DFT results

## amorphous SiO2 with 4.1 OH per nm², reaction O-H* + HfCp2Cl2 → O-Hf(C5H5)Cl2* + CpH (HfCp2Cl2 = dichlorobis(cyclopentadienyl)hafnium) at a full inhibitor layer of acetic acid (bound by AcOH + OH* → C2H3O2* + H2O; 3.4 per nm²), less one molecule per cell,, 1.45 nm² cell
r2SCAN+rVV10 results
remark: one patch of a glass that a learned potential made; the slab has a lower form
Bader charge of the reacting O atom at the transition state: -1.49 e
Bader charge of the reacting H atom at the transition state: 0.45 e
Bader charge of the reacting Hf atom at the transition state: 2.37 e
Bader charge of the reacting C atom at the transition state: -0.19 e